DFT results

* NiSrSO2 [Cmcm]: LDA (remark: doubtful: it includes the strain energy of another functional's geometry) energy of mixing from SrNiO3 and SrNiS3 in the P63/mmc structure 117.2 meV/atom